amorphous multicomponent oxide with In, Ga and Zn cations in a mole ratio of 3:2:1, In atom (bonded to 6 O at 2.12 to 2.30 Å), pristine, quenched model 7 by HSE06 on r²SCAN geometries (remark: such values missed their lab check, which had only other elements; a learned potential made the glass) => quadrupole coupling C_Q of ¹¹⁵In 177 MHz
amorphous multicomponent oxide with In, Ga and Zn cations in a mole ratio of 3:1:1, In atom (bonded to 6 O; 3.57 Å from the defect) at an O vacancy holding one H (charge +1; as H on metal; the missing O was bonded to 2 In, 1 Ga and 1 Zn; nearest metals Ga at 1.7 Å, In at 2.2 Å, In at 2.3 Å, Zn at 2.7 Å and Ga at 3.2 Å) by LAK on r²SCAN geometries (remark: such values missed their lab check, which had only other elements; a learned potential made the glass; includes a lasting rearrangement of the glass; the sign means little, as η is near 1) => quadrupole coupling C_Q of ¹¹⁵In -288 MHz
amorphous multicomponent oxide with In, Ga and Zn cations in a mole ratio of 10:1:1, In atom (bonded to 6 O at 2.09 to 2.40 Å) (the higher in coupling of 2 such), pristine, quenched model 6 by HSE06 on r²SCAN geometries (remark: such values missed their lab check, which had only other elements; a learned potential made the glass) => quadrupole coupling C_Q of ¹¹⁵In 275 MHz
amorphous In-Zn oxide (In:Zn = 5:1), In atom (bonded to 5 O; to 6 O without the defect; 2.44 Å from the defect) at an O vacancy (charge +2; the missing O was bonded to 3 In; nearest metals In at 2.2 Å, In at 2.4 Å, In at 2.7 Å, Zn at 2.9 Å and In at 3.4 Å) by HSE06 on r²SCAN geometries (remark: such values missed their lab check, which had only other elements; a learned potential made the glass) => quadrupole coupling C_Q of ¹¹⁵In -317 MHz
a-InZnO (In:Zn = 2:1), In atom (bonded to 6 O at 2.09 to 2.40 Å), pristine, quenched model 6 by r²SCAN (remark: such values missed their lab check, which had only other elements; a learned potential made the glass) => quadrupole coupling C_Q of ¹¹⁵In -271 MHz, field-gradient asymmetry η 0.71
amorphous multicomponent oxide with In, Ga and Zn cations in a mole ratio of 1:4:1, In atom (bonded to 6 O at 2.04 to 2.58 Å), pristine, quenched model 7 by r²SCAN (remark: such values missed their lab check, which had only other elements; a learned potential made the glass) => quadrupole coupling C_Q of ¹¹⁵In -217 MHz, field-gradient asymmetry η 0.66